{"compound": "Ag₃Te₂Tl", "space_group": "#12", "system": "(001) surface", "method": "r2SCAN+rVV10", "surface energy per unit area [J m-2]": 0.25}
{"compound": "GaAs, doped with 10^19.4 cm⁻³ Be, grown at 950 °C with anion share 0.5", "method": "HSE (33% exact exchange) with charged-cell correction", "acceptor depth [eV]": 0.0205}
{"compound": "F₂SSn₂", "space_group": "#164", "method": "DFT (r2SCAN)", "mean atomic volume [Å^3/atom]": 19.9}
{"compound": "perovskite F₃KMg", "space_group": "#221", "method": "hybrid DFT (HSE06)", "computed smallest direct gap [eV]": 9.91}